Ca4AsSbO (I4mm) by DFT (PBE) (remark: doubtful: it includes the strain energy of another functional's geometry) → formation energy -1.68 eV/atom
Ca2PI (R-3m, no. 166), (11-20) slab, slab thickness = 17.2 Å by r2SCAN+D3(BJ) → electron affinity 2.24 eV
Mn-Fe-Ni compound MnFeNi2 (P4/mmm, no. 123), substitutional Co on the Mn site, 12.5% Co doping by DFT (PBE) → density of states within about 0.4 eV of the Fermi level 1.079 states/eV per atom, spin polarisation near the Fermi level -17.72 %, net spin moment of the cell 54.33 μB, largest spin moment on one atom 3.309 μB
Nb-Ru-Al compound NbRu3Al2 (Cmmm, no. 65) by PET-OMat-S (machine-learned potential) → formation energy -0.61 eV/atom
ordered Ge0.25Si0.75O2 (Cmmm, no. 65), neutral O vacancy (site 1 of 3), simulation box of 24 atoms by PBE0@PBE → theoretical widest gap near the Fermi level 5.628 eV, theoretical gap between filled and empty levels 5.628 eV
ordered InP0.75As0.25 (P1, no. 1) by DFT (PBEsol) → theoretical widest gap near the Fermi level 0.286 eV, theoretical gap between filled and empty levels 0.286 eV
GaAl2AsSb2 (P3m1, no. 156), (11-20) slab, slab thickness = 8.6 Å by DFT (PBE) → electron affinity 4.03 eV
cubic antiperovskite Na3OCl by DFT (LDA) → hole mass (harmonic mean over directions) 1.534 m_e
SnGeSSe3 (Pm, no. 6) by r2SCAN+D3(BJ) → formation energy -0.31 eV/atom
titanium tantalum oxide TiTaO4 (P21/c, no. 14) by DFT (PBE) → density 7.056 g/cm³, mean distance to the nearest neighbour 2.009 Å, lattice constant a 5.646 Å, lattice constant b 4.772 Å, lattice constant c 5.658 Å, β of the conventional cell 115.3 °
ordered Ta0.8Nb0.2N (P-6m2, no. 187) by DFT (r2SCAN) → density of states within about 0.4 eV of the Fermi level 0.049 states/eV per atom
Al4N3P (P3m1, no. 156), (11-20) slab, slab thickness = 6.5 Å by DFT (r2SCAN) → ionization potential 5.02 eV
fluorite-type cobalt disilicide, substitutional Cu on the Co site, site fraction 1/8 by DFT (PBEsol) → density of states within about 0.4 eV of the Fermi level 0.285 states/eV per atom
ordered FeSe0.5Te0.5 (P4mm, no. 99) by rev-vdW-DF2 → lattice constant a 3.564 Å, lattice constant c 6.094 Å, density 6.827 g/cm³, mean distance to the nearest neighbour 2.430 Å, mean spacing of the layers 6.094 Å
Ga3AlPAs3 (R3m), (11-20) surface, 9.9 Å film by DFT (LDA) → ionization potential 5.18 eV
NiAs-type PtSn (P63/mmc), (10-10) surface, 14.3 Å film by DFT (PBEsol) → surface energy 1.09 J/m2
O3-NaCoO2 (R-3m), neutral O interstitial, 28-atom cell, from the pure elements by DFT (r2SCAN) → formation energy 2.21 eV
hexagonal zinc monoselenide, (11-20) slab, slab thickness = 6.1 Å by r2SCAN+D4 → ionization potential 6.18 eV [expt.: ZnSe (F-43m): ionisation energy 6.7 eV (sum of band gap and electron affinity)]
dicopper oxide (P42/nnm, no. 134), substitutional Mn on the Cu site, 1-in-16 doping, with -1.5% equibiaxial strain parallel to (001) by DFT (PBEsol) (remark: doubtful) → largest spin moment on one atom 3.175 μB
ordered ZnSe0.2Te0.8 (R3m, no. 160) by DFT (PBEsol) → volume 26.8 Å³/atom
ZrGeSb (P4/nmm, no. 129), neutral Ge vacancy, simulation box of 24 atoms by DFT (PBEsol) → density of states within about 0.4 eV of the Fermi level 0.408 states/eV per atom
vanadium ruthenium silicide VRuSi (F-43m, no. 216), (110) slab, slab thickness = 6.0 Å by DFT (PBE) → density of states within about 0.2 eV of the Fermi level 1.293 states/eV per atom
BiSbTe3, 2D sheet by DFT (PBEsol) → lattice constant a 4.289 Å, lattice constant b 7.434 Å, mean distance to the nearest neighbour 3.035 Å, height between the outermost atoms 7.420 Å, mean distance from Bi to its 6 nearest neighbours 3.128 Å
Sr-Ga compound SrGa4 (I4/mmm, no. 139), (100) slab, slab thickness = 6.6 Å by DFT (PBE) → work function 3.87 eV